{"compound": "Rb2KAg3Bi2", "space_group": "R-3m", "method": "HSE06", "theoretical direct gap Eg^dir [eV]": 1.79, "theoretical Eg^SOC [eV]": 1.25, "theoretical spin-orbit-corrected direct band-gap energy [eV]": 1.45}
{"compound": "BeCa2N2", "space_group": "I4/mmm", "method": "r2SCAN", "conduction-band density-of-states effective mass [m₀]": 0.36, "conduction-band effective DOS at 300 K [per cm³]": 5.4e+18, "gap to the next-higher conduction band [eV]": 1.50, "effective hole mass [m₀]": 1.1, "valence band DOS mass [m₀]": 2.9, "valence band effective density of states Nv at 300 K [per cm³]": 1.2e+20}